diffusion of the Al vacancy along the coincidence interface of Al3Sc(111) with two sheets of graphene, 3:16 surface unit cell match, twist angle 30°, graphene strain 1.8% and 1.8%; RPBE+D4 (remark: the same calculation in r2SCAN missed its lab check; an idealized interface); segregation energy from the same defect in bulk Al3Sc (negative if bound) -0.48 eV
diffusion of the Al vacancy along the Σ3 (112)[1-10] symmetric tilt grain boundary in L12 Al3Sc; DFT (r2SCAN) (remark: not checked against measurements); segregation energy from the same defect in bulk Al3Sc (negative if bound) -0.37 eV
diffusion of the Al self-interstitial along the coincidence interface of Al3Sc(111) with N-terminated TiN(111), 1:4 coincidence cell, rotation angle 0°, TiN strained by -3.4% and -3.4%; RPBE (remark: the same calculation in r2SCAN missed its lab check; an idealized interface); segregation energy from the same defect in bulk Al3Sc (negative if bound) -0.56 eV